DFT results

- MgPd2Sn (P63/mmc): r2SCAN mass density 8.12 g/cm³, ΔE vs. competing phases 83 meV/atom, cohesion energy 3.88 eV per atom, DOS at E_F 0.41 per eV per atom
- Mg2HfB6 (P6/mmm): r2SCAN+rVV10 mass density 5.54 g/cm³, ΔE vs. competing phases 25 meV/atom, cohesion energy 5.81 eV per atom, DOS at E_F 0.18 per eV per atom